First-principles data

| Formula | Space group | System | Method | E<sub>strain</sub> [meV/atom] | Shearing stress [GPa] |
|---|---|---|---|---|---|
| monoclinic Mo<sub>4</sub>S<sub>3</sub>Te<sub>5</sub> | Cm | sheared by +3% between the [001] and [010] axes | r²SCAN+rVV10 | 3.855 | 1.793 |